When monoclinic S1 Te1 Zr1 (C2/m) (temperature: 600, bands: hse06, doping: 20) is calculated with Boltzmann transport at a constant relaxation time (r²SCAN's bands fitted to HSE06's, with spin-orbit coupling), the S (p-type, 10²⁰ cm⁻³, 600 K, constant τ) is 112 μV K⁻¹, the p-type conductivity mass at 600 K and a doping level of 10²⁰ cm⁻³ is 0.28 m_e, the p-type Nv*K* at 600 K and a carrier density of 10²⁰ cm⁻³ is 2.1, the maximum p-type power factor at 600 K (τ = 10 fs) is 12.8 μW/(cm K²), the best-axis power factor S²σ at optimal hole doping at 600 K for a relaxation time of 10 fs is 28.1 μW/(cm K²) and the peak σS² along the most favourable axis relative to σS² along the least favourable axis at equal p-type doping (600 K) is 149.4.